We ran PBE+D3(BJ) on monoclinic Ta3ReS4Te4 in Pm and found that its mean distance from Ta to its 2 nearest neighbours is 2.449 Å.